First-principles data

Within LAK ΔSCF on r²SCAN geometries, a Ga atom (neighbours O at 1.76, 1.84, 1.86 and 1.89 Å; nearest metal Ga at 2.81 Å) in reduced-density amorphous InGaZnO4 (ρ = 4.75 g cm⁻³) (melt-quench model no. 5, without defects) (remark: not checked against measurements; a learned potential made the glass) is found to have a Ga 2p core-level binding energy shift relative to the Ga average in the defect-free film of -0.27 eV.
Within ωB97M-V/C-PCM//B3LYP-D4 with no outer waters, the formation of [Co(C3H6NO2)(H2O)4]⁺ from [Co(H2O)6]²⁺ and C3H6NO2⁻ with release of 2 H2O in aqueous solution (ligand, in any protonation state: β-alaninate) (remark: the same calculation in ωB97M-V/SMD missed its lab check) is found to have a common logarithm of the equilibrium binding constant at 25 °C of 17.2.
Within r²SCAN-D4//ωB97M-V, the gas-phase reaction SiH2Br2 → SiHBr + HBr (remark: the same calculation in ωB97M-V missed its lab check on main-group barriers; the saddle lies below the separated products) is found to have a ΔH‡_298 (single step) of 249.6 kJ/mol.
Within scalar-relativistic MP2, the sodium–palladium neutral-atom pair in isolation (lowest-energy state found, zero impact parameter, as a function of c.m. collision energy) (remark: not checked against measurements) is found to have a minimum approach distance at an energy of 3000 eV of 0.3294 Å.